* Al2Sn4O10(O2) (space group P-1), temperature: 300, grain: 20, mass of: Sn, mass: 28.1: Boltzmann equation in r²SCAN+rVV10, with Sn's mass set to 28.1 mean lattice thermal conductivity at 300 K by the Boltzmann equation in r2SCAN, with one element's mass changed 4.08 W/(m K), lattice thermal conductivity in its best direction at 300 K by the Boltzmann equation in r2SCAN, with one element's mass changed 4.97 W/(m K), lattice thermal conductivity in its worst direction at 300 K by the Boltzmann equation in r2SCAN, with one element's mass changed 3.28 W/(m K), ratio of the best direction's lattice thermal conductivity to the worst's at 300 K by the Boltzmann equation in r2SCAN, with one element's mass changed 1.52, mean lattice thermal conductivity with one isotope of each element at 300 K by the Boltzmann equation in r2SCAN, with one element's mass changed 4.09 W/(m K), mean width of the phonons, as a share of their frequency, at 300 K by the Boltzmann equation in r2SCAN, with one element's mass changed 2.39 %
* Hf2GaC (space group P63/mmc), temperature: 300, mass of: Ga, mass: 7.0: Boltzmann equation in r²SCAN+rVV10, with Ga's mass set to 7 (remark: without scattering by electrons; metallic, and in good metals electrons carry most of the heat; the lattice part leaves out scattering by electrons, so may be too high) mean lattice thermal conductivity at 300 K by the Boltzmann equation in r2SCAN, with one element's mass changed 34.35 W/(m K), lattice thermal conductivity in its best direction at 300 K by the Boltzmann equation in r2SCAN, with one element's mass changed 41.87 W/(m K), lattice thermal conductivity in its worst direction at 300 K by the Boltzmann equation in r2SCAN, with one element's mass changed 19.29 W/(m K), ratio of the best direction's lattice thermal conductivity to the worst's at 300 K by the Boltzmann equation in r2SCAN, with one element's mass changed 2.17, mean lattice thermal conductivity with one isotope of each element at 300 K by the Boltzmann equation in r2SCAN, with one element's mass changed 36.20 W/(m K), lattice thermal conductivity along a at 300 K by the Boltzmann equation in r2SCAN, with one element's mass changed 41.87 W/(m K)
* orthorhombic MgGeN2, temperature: 300, mass of: Mg, mass: 65.4: Boltzmann equation in r²SCAN, with Mg's mass set to 65.4 mean lattice thermal conductivity at 300 K by the Boltzmann equation in r2SCAN, with one element's mass changed 56.01 W/(m K), lattice thermal conductivity in its best direction at 300 K by the Boltzmann equation in r2SCAN, with one element's mass changed 57.71 W/(m K), lattice thermal conductivity in its worst direction at 300 K by the Boltzmann equation in r2SCAN, with one element's mass changed 54.26 W/(m K), ratio of the best direction's lattice thermal conductivity to the worst's at 300 K by the Boltzmann equation in r2SCAN, with one element's mass changed 1.06, mean lattice thermal conductivity with one isotope of each element at 300 K by the Boltzmann equation in r2SCAN, with one element's mass changed 62.53 W/(m K), mean width of the phonons, as a share of their frequency, at 300 K by the Boltzmann equation in r2SCAN, with one element's mass changed 0.50 %
* RbZnAuS2 (space group Cccm, no. 66), temperature: 300, mass of: Rb, mass: 55.0: Boltzmann equation in r²SCAN, with Rb's mass set to 55 mean lattice thermal conductivity at 300 K by the Boltzmann equation in r2SCAN, with one element's mass changed 0.89 W/(m K), lattice thermal conductivity in its best direction at 300 K by the Boltzmann equation in r2SCAN, with one element's mass changed 1.18 W/(m K), lattice thermal conductivity in its worst direction at 300 K by the Boltzmann equation in r2SCAN, with one element's mass changed 0.38 W/(m K), ratio of the best direction's lattice thermal conductivity to the worst's at 300 K by the Boltzmann equation in r2SCAN, with one element's mass changed 3.10, mean lattice thermal conductivity with one isotope of each element at 300 K by the Boltzmann equation in r2SCAN, with one element's mass changed 0.90 W/(m K), mean width of the phonons, as a share of their frequency, at 300 K by the Boltzmann equation in r2SCAN, with one element's mass changed 3.60 %
* KIrSe2 (space group R-3m), temperature: 300, mass of: K, mass: 133.0: Boltzmann equation in r²SCAN, with K's mass set to 133 mean lattice thermal conductivity at 300 K by the Boltzmann equation in r2SCAN, with one element's mass changed 5.70 W/(m K), lattice thermal conductivity in its best direction at 300 K by the Boltzmann equation in r2SCAN, with one element's mass changed 7.60 W/(m K), lattice thermal conductivity in its worst direction at 300 K by the Boltzmann equation in r2SCAN, with one element's mass changed 1.89 W/(m K), ratio of the best direction's lattice thermal conductivity to the worst's at 300 K by the Boltzmann equation in r2SCAN, with one element's mass changed 4.01, mean lattice thermal conductivity with one isotope of each element at 300 K by the Boltzmann equation in r2SCAN, with one element's mass changed 5.91 W/(m K), mean width of the phonons, as a share of their frequency, at 300 K by the Boltzmann equation in r2SCAN, with one element's mass changed 0.78 %
* pyrochlore Nd2Pt2O7, temperature: 300, mass of: Pt, mass: 118.7: Boltzmann equation in r²SCAN, with Pt's mass set to 118.7 mean lattice thermal conductivity at 300 K by the Boltzmann equation in r2SCAN, with one element's mass changed 13.68 W/(m K), lattice thermal conductivity in its best direction at 300 K by the Boltzmann equation in r2SCAN, with one element's mass changed 13.68 W/(m K), lattice thermal conductivity in its worst direction at 300 K by the Boltzmann equation in r2SCAN, with one element's mass changed 13.68 W/(m K), ratio of the best direction's lattice thermal conductivity to the worst's at 300 K by the Boltzmann equation in r2SCAN, with one element's mass changed 1.00, mean lattice thermal conductivity with one isotope of each element at 300 K by the Boltzmann equation in r2SCAN, with one element's mass changed 13.86 W/(m K), mean width of the phonons, as a share of their frequency, at 300 K by the Boltzmann equation in r2SCAN, with one element's mass changed 1.40 %
* calcite-type GaBO3, temperature: 300, mass of: Ga, mass: 27.0: Boltzmann equation in r²SCAN, with Ga's mass set to 27 mean lattice thermal conductivity at 300 K by the Boltzmann equation in r2SCAN, with one element's mass changed 28.08 W/(m K), lattice thermal conductivity in its best direction at 300 K by the Boltzmann equation in r2SCAN, with one element's mass changed 28.49 W/(m K), lattice thermal conductivity in its worst direction at 300 K by the Boltzmann equation in r2SCAN, with one element's mass changed 27.87 W/(m K), ratio of the best direction's lattice thermal conductivity to the worst's at 300 K by the Boltzmann equation in r2SCAN, with one element's mass changed 1.02, mean lattice thermal conductivity with one isotope of each element at 300 K by the Boltzmann equation in r2SCAN, with one element's mass changed 28.59 W/(m K), mean width of the phonons, as a share of their frequency, at 300 K by the Boltzmann equation in r2SCAN, with one element's mass changed 0.78 %
* ordered Hf0.5Zr0.5O2 (space group P2_1/c, no. 14), temperature: 300, mass of: Zr, mass: 178.5: Boltzmann equation in r²SCAN, with Zr's mass set to 178.5 mean lattice thermal conductivity at 300 K by the Boltzmann equation in r2SCAN, with one element's mass changed 17.32 W/(m K), lattice thermal conductivity in its best direction at 300 K by the Boltzmann equation in r2SCAN, with one element's mass changed 21.41 W/(m K), lattice thermal conductivity in its worst direction at 300 K by the Boltzmann equation in r2SCAN, with one element's mass changed 15.05 W/(m K), ratio of the best direction's lattice thermal conductivity to the worst's at 300 K by the Boltzmann equation in r2SCAN, with one element's mass changed 1.42, mean lattice thermal conductivity with one isotope of each element at 300 K by the Boltzmann equation in r2SCAN, with one element's mass changed 17.57 W/(m K), mean width of the phonons, as a share of their frequency, at 300 K by the Boltzmann equation in r2SCAN, with one element's mass changed 1.75 %
* akimotoite (MgSiO3), temperature: 300, mass of: Si, mass: 300.0: Boltzmann equation in r²SCAN, with Si's mass set to 300 mean lattice thermal conductivity at 300 K by the Boltzmann equation in r2SCAN, with one element's mass changed 16.68 W/(m K), lattice thermal conductivity in its best direction at 300 K by the Boltzmann equation in r2SCAN, with one element's mass changed 18.49 W/(m K), lattice thermal conductivity in its worst direction at 300 K by the Boltzmann equation in r2SCAN, with one element's mass changed 13.07 W/(m K), ratio of the best direction's lattice thermal conductivity to the worst's at 300 K by the Boltzmann equation in r2SCAN, with one element's mass changed 1.41, mean lattice thermal conductivity with one isotope of each element at 300 K by the Boltzmann equation in r2SCAN, with one element's mass changed 17.22 W/(m K), mean width of the phonons, as a share of their frequency, at 300 K by the Boltzmann equation in r2SCAN, with one element's mass changed 1.19 %
* chalcopyrite ZnSiAs2, temperature: 300, grain: 20, mass of: Zn, mass: 24.3: Boltzmann equation in r²SCAN+rVV10, with Zn's mass set to 24.3 mean lattice thermal conductivity at 300 K by the Boltzmann equation in r2SCAN, with one element's mass changed 52.73 W/(m K), lattice thermal conductivity in its best direction at 300 K by the Boltzmann equation in r2SCAN, with one element's mass changed 53.39 W/(m K), lattice thermal conductivity in its worst direction at 300 K by the Boltzmann equation in r2SCAN, with one element's mass changed 51.39 W/(m K), ratio of the best direction's lattice thermal conductivity to the worst's at 300 K by the Boltzmann equation in r2SCAN, with one element's mass changed 1.04, mean lattice thermal conductivity with one isotope of each element at 300 K by the Boltzmann equation in r2SCAN, with one element's mass changed 53.33 W/(m K), mean width of the phonons, as a share of their frequency, at 300 K by the Boltzmann equation in r2SCAN, with one element's mass changed 0.40 %
* Hf3SnO8 (space group P2, no. 3), temperature: 300, grain: 20, mass of: Hf, mass: 47.9: Boltzmann equation in r²SCAN, with Hf's mass set to 47.9 mean lattice thermal conductivity at 300 K by the Boltzmann equation in r2SCAN, with one element's mass changed 12.17 W/(m K), lattice thermal conductivity in its best direction at 300 K by the Boltzmann equation in r2SCAN, with one element's mass changed 13.45 W/(m K), lattice thermal conductivity in its worst direction at 300 K by the Boltzmann equation in r2SCAN, with one element's mass changed 9.87 W/(m K), ratio of the best direction's lattice thermal conductivity to the worst's at 300 K by the Boltzmann equation in r2SCAN, with one element's mass changed 1.36, mean lattice thermal conductivity with one isotope of each element at 300 K by the Boltzmann equation in r2SCAN, with one element's mass changed 12.29 W/(m K), mean width of the phonons, as a share of their frequency, at 300 K by the Boltzmann equation in r2SCAN, with one element's mass changed 1.21 %
* InO (space group I4/mmm, no. 139), temperature: 300, mass of: O, mass: 115.0: Boltzmann equation in r²SCAN, with O's mass set to 115 mean lattice thermal conductivity at 300 K by the Boltzmann equation in r2SCAN, with one element's mass changed 16.92 W/(m K), lattice thermal conductivity in its best direction at 300 K by the Boltzmann equation in r2SCAN, with one element's mass changed 18.96 W/(m K), lattice thermal conductivity in its worst direction at 300 K by the Boltzmann equation in r2SCAN, with one element's mass changed 12.85 W/(m K), ratio of the best direction's lattice thermal conductivity to the worst's at 300 K by the Boltzmann equation in r2SCAN, with one element's mass changed 1.48, mean lattice thermal conductivity with one isotope of each element at 300 K by the Boltzmann equation in r2SCAN, with one element's mass changed 16.95 W/(m K), mean width of the phonons, as a share of their frequency, at 300 K by the Boltzmann equation in r2SCAN, with one element's mass changed 1.22 %
* NiTeO4 (space group P21/c), temperature: 300, mass of: Te, mass: 51.0: Boltzmann equation in r²SCAN, with Te's mass set to 51 (remark: without scattering by spins) mean lattice thermal conductivity at 300 K by the Boltzmann equation in r2SCAN, with one element's mass changed 18.70 W/(m K), lattice thermal conductivity in its best direction at 300 K by the Boltzmann equation in r2SCAN, with one element's mass changed 24.76 W/(m K), lattice thermal conductivity in its worst direction at 300 K by the Boltzmann equation in r2SCAN, with one element's mass changed 15.51 W/(m K), ratio of the best direction's lattice thermal conductivity to the worst's at 300 K by the Boltzmann equation in r2SCAN, with one element's mass changed 1.60, mean lattice thermal conductivity with one isotope of each element at 300 K by the Boltzmann equation in r2SCAN, with one element's mass changed 19.08 W/(m K), lattice thermal conductivity along a at 300 K by the Boltzmann equation in r2SCAN, with one element's mass changed 16.42 W/(m K)
* HgGa4As4S (space group I-4, no. 82), temperature: 300, grain: 20, mass of: S, mass: 74.9: Boltzmann equation in r²SCAN+rVV10, with S's mass set to 74.9 mean lattice thermal conductivity at 300 K by the Boltzmann equation in r2SCAN, with one element's mass changed 3.76 W/(m K), lattice thermal conductivity in its best direction at 300 K by the Boltzmann equation in r2SCAN, with one element's mass changed 3.97 W/(m K), lattice thermal conductivity in its worst direction at 300 K by the Boltzmann equation in r2SCAN, with one element's mass changed 3.66 W/(m K), ratio of the best direction's lattice thermal conductivity to the worst's at 300 K by the Boltzmann equation in r2SCAN, with one element's mass changed 1.09, mean lattice thermal conductivity with one isotope of each element at 300 K by the Boltzmann equation in r2SCAN, with one element's mass changed 3.78 W/(m K), mean width of the phonons, as a share of their frequency, at 300 K by the Boltzmann equation in r2SCAN, with one element's mass changed 1.46 %
* AgZn2GaS4 (space group I-42m, no. 121), temperature: 300, mass of: Ag, mass: 65.4: Boltzmann equation in r²SCAN, with Ag's mass set to 65.4 mean lattice thermal conductivity at 300 K by the Boltzmann equation in r2SCAN, with one element's mass changed 6.76 W/(m K), lattice thermal conductivity in its best direction at 300 K by the Boltzmann equation in r2SCAN, with one element's mass changed 7.02 W/(m K), lattice thermal conductivity in its worst direction at 300 K by the Boltzmann equation in r2SCAN, with one element's mass changed 6.26 W/(m K), ratio of the best direction's lattice thermal conductivity to the worst's at 300 K by the Boltzmann equation in r2SCAN, with one element's mass changed 1.12, mean lattice thermal conductivity with one isotope of each element at 300 K by the Boltzmann equation in r2SCAN, with one element's mass changed 6.84 W/(m K), mean width of the phonons, as a share of their frequency, at 300 K by the Boltzmann equation in r2SCAN, with one element's mass changed 2.40 %
* AlGe2Sb (space group I-42d, no. 122), temperature: 300, mass of: Al, mass: 69.7: Boltzmann equation in r²SCAN+rVV10, with Al's mass set to 69.7 mean lattice thermal conductivity at 300 K by the Boltzmann equation in r2SCAN, with one element's mass changed 18.75 W/(m K), lattice thermal conductivity in its best direction at 300 K by the Boltzmann equation in r2SCAN, with one element's mass changed 19.36 W/(m K), lattice thermal conductivity in its worst direction at 300 K by the Boltzmann equation in r2SCAN, with one element's mass changed 17.54 W/(m K), ratio of the best direction's lattice thermal conductivity to the worst's at 300 K by the Boltzmann equation in r2SCAN, with one element's mass changed 1.10, mean lattice thermal conductivity with one isotope of each element at 300 K by the Boltzmann equation in r2SCAN, with one element's mass changed 19.31 W/(m K), mean width of the phonons, as a share of their frequency, at 300 K by the Boltzmann equation in r2SCAN, with one element's mass changed 0.60 %
* AlSe (space group R3m), temperature: 300, mass of: Al, mass: 69.7: Boltzmann equation in r²SCAN+rVV10, with Al's mass set to 69.7 mean lattice thermal conductivity at 300 K by the Boltzmann equation in r2SCAN, with one element's mass changed 17.90 W/(m K), lattice thermal conductivity in its best direction at 300 K by the Boltzmann equation in r2SCAN, with one element's mass changed 26.01 W/(m K), lattice thermal conductivity in its worst direction at 300 K by the Boltzmann equation in r2SCAN, with one element's mass changed 1.69 W/(m K), ratio of the best direction's lattice thermal conductivity to the worst's at 300 K by the Boltzmann equation in r2SCAN, with one element's mass changed 15.42, mean lattice thermal conductivity with one isotope of each element at 300 K by the Boltzmann equation in r2SCAN, with one element's mass changed 18.64 W/(m K), mean width of the phonons, as a share of their frequency, at 300 K by the Boltzmann equation in r2SCAN, with one element's mass changed 0.67 %
* Dy2TeS2 (space group Immm, no. 71), temperature: 300, mass of: S, mass: 79.0: Boltzmann equation in r²SCAN, with S's mass set to 79 mean lattice thermal conductivity at 300 K by the Boltzmann equation in r2SCAN, with one element's mass changed 3.50 W/(m K), lattice thermal conductivity in its best direction at 300 K by the Boltzmann equation in r2SCAN, with one element's mass changed 4.29 W/(m K), lattice thermal conductivity in its worst direction at 300 K by the Boltzmann equation in r2SCAN, with one element's mass changed 2.14 W/(m K), ratio of the best direction's lattice thermal conductivity to the worst's at 300 K by the Boltzmann equation in r2SCAN, with one element's mass changed 2.00, mean lattice thermal conductivity with one isotope of each element at 300 K by the Boltzmann equation in r2SCAN, with one element's mass changed 3.53 W/(m K), mean width of the phonons, as a share of their frequency, at 300 K by the Boltzmann equation in r2SCAN, with one element's mass changed 3.41 %
* MgSO3 (space group R-3, no. 148), temperature: 300, mass of: S, mass: 79.0: Boltzmann equation in r²SCAN, with S's mass set to 79 mean lattice thermal conductivity at 300 K by the Boltzmann equation in r2SCAN, with one element's mass changed 4.10 W/(m K), lattice thermal conductivity in its best direction at 300 K by the Boltzmann equation in r2SCAN, with one element's mass changed 4.75 W/(m K), lattice thermal conductivity in its worst direction at 300 K by the Boltzmann equation in r2SCAN, with one element's mass changed 3.78 W/(m K), ratio of the best direction's lattice thermal conductivity to the worst's at 300 K by the Boltzmann equation in r2SCAN, with one element's mass changed 1.26, mean lattice thermal conductivity with one isotope of each element at 300 K by the Boltzmann equation in r2SCAN, with one element's mass changed 4.12 W/(m K), mean width of the phonons, as a share of their frequency, at 300 K by the Boltzmann equation in r2SCAN, with one element's mass changed 2.23 %
* Sc4In2O9 (space group P-3c1, no. 165), temperature: 300, mass of: In, mass: 45.0: Boltzmann equation in r²SCAN, with In's mass set to 45 mean lattice thermal conductivity at 300 K by the Boltzmann equation in r2SCAN, with one element's mass changed 13.78 W/(m K), lattice thermal conductivity in its best direction at 300 K by the Boltzmann equation in r2SCAN, with one element's mass changed 14.01 W/(m K), lattice thermal conductivity in its worst direction at 300 K by the Boltzmann equation in r2SCAN, with one element's mass changed 13.66 W/(m K), ratio of the best direction's lattice thermal conductivity to the worst's at 300 K by the Boltzmann equation in r2SCAN, with one element's mass changed 1.03, mean lattice thermal conductivity with one isotope of each element at 300 K by the Boltzmann equation in r2SCAN, with one element's mass changed 13.86 W/(m K), mean width of the phonons, as a share of their frequency, at 300 K by the Boltzmann equation in r2SCAN, with one element's mass changed 1.44 %
* scheelite LiYF4, temperature: 300, grain: 20, mass of: Li, mass: 1.0: Boltzmann equation in r²SCAN, with Li's mass set to 1 mean lattice thermal conductivity at 300 K by the Boltzmann equation in r2SCAN, with one element's mass changed 6.44 W/(m K), lattice thermal conductivity in its best direction at 300 K by the Boltzmann equation in r2SCAN, with one element's mass changed 7.45 W/(m K), lattice thermal conductivity in its worst direction at 300 K by the Boltzmann equation in r2SCAN, with one element's mass changed 5.93 W/(m K), ratio of the best direction's lattice thermal conductivity to the worst's at 300 K by the Boltzmann equation in r2SCAN, with one element's mass changed 1.25, mean lattice thermal conductivity with one isotope of each element at 300 K by the Boltzmann equation in r2SCAN, with one element's mass changed 6.44 W/(m K), mean width of the phonons, as a share of their frequency, at 300 K by the Boltzmann equation in r2SCAN, with one element's mass changed 1.78 %
* BaBe2N2 (space group I4/mcm, no. 140), temperature: 300, mass of: Ba, mass: 12.0: Boltzmann equation in r²SCAN, with Ba's mass set to 12 mean lattice thermal conductivity at 300 K by the Boltzmann equation in r2SCAN, with one element's mass changed 16.96 W/(m K), lattice thermal conductivity in its best direction at 300 K by the Boltzmann equation in r2SCAN, with one element's mass changed 21.71 W/(m K), lattice thermal conductivity in its worst direction at 300 K by the Boltzmann equation in r2SCAN, with one element's mass changed 7.48 W/(m K), ratio of the best direction's lattice thermal conductivity to the worst's at 300 K by the Boltzmann equation in r2SCAN, with one element's mass changed 2.90, mean lattice thermal conductivity with one isotope of each element at 300 K by the Boltzmann equation in r2SCAN, with one element's mass changed 16.99 W/(m K), mean width of the phonons, as a share of their frequency, at 300 K by the Boltzmann equation in r2SCAN, with one element's mass changed 1.54 %
* Ba2Sc2O5 (space group Pbam, no. 55), temperature: 300, mass of: Ba, mass: 226.0: Boltzmann equation in r²SCAN, with Ba's mass set to 226 mean lattice thermal conductivity at 300 K by the Boltzmann equation in r2SCAN, with one element's mass changed 4.29 W/(m K), lattice thermal conductivity in its best direction at 300 K by the Boltzmann equation in r2SCAN, with one element's mass changed 4.95 W/(m K), lattice thermal conductivity in its worst direction at 300 K by the Boltzmann equation in r2SCAN, with one element's mass changed 3.87 W/(m K), ratio of the best direction's lattice thermal conductivity to the worst's at 300 K by the Boltzmann equation in r2SCAN, with one element's mass changed 1.28, mean lattice thermal conductivity with one isotope of each element at 300 K by the Boltzmann equation in r2SCAN, with one element's mass changed 4.30 W/(m K), mean width of the phonons, as a share of their frequency, at 300 K by the Boltzmann equation in r2SCAN, with one element's mass changed 2.52 %
* SrGa2O4 (space group P63), temperature: 300, mass of: Ga, mass: 27.0: Boltzmann equation in r²SCAN, with Ga's mass set to 27 mean lattice thermal conductivity at 300 K by the Boltzmann equation in r2SCAN, with one element's mass changed 1.15 W/(m K), lattice thermal conductivity in its best direction at 300 K by the Boltzmann equation in r2SCAN, with one element's mass changed 1.33 W/(m K), lattice thermal conductivity in its worst direction at 300 K by the Boltzmann equation in r2SCAN, with one element's mass changed 1.06 W/(m K), ratio of the best direction's lattice thermal conductivity to the worst's at 300 K by the Boltzmann equation in r2SCAN, with one element's mass changed 1.25, mean lattice thermal conductivity with one isotope of each element at 300 K by the Boltzmann equation in r2SCAN, with one element's mass changed 1.16 W/(m K), mean width of the phonons, as a share of their frequency, at 300 K by the Boltzmann equation in r2SCAN, with one element's mass changed 4.14 %